Computed values

orthorhombic Ni2CuCr (F222) | MACE-MPA-0 (machine-learned potential) | volume 12 Å³ per atom
tetragonal Ni2ScSi3 (I4/mmm) | HSE06 hybrid DFT | N(E) within ~0.4 eV of E_F 0.325 states/eV per atom
RhRu5 (Cmmm) | r2SCAN meta-GGA | lattice constant a 3.789 Å | lattice parameter b 11.33 Å | unit-cell parameter c 3.791 Å | theoretical density 12.41 g/cm³ | mean distance to the closest neighbouring atom 2.663 Å
orthorhombic GeV5C5Sn (Pmm2) | r2SCAN meta-GGA | net spin moment 0.3 μB per atom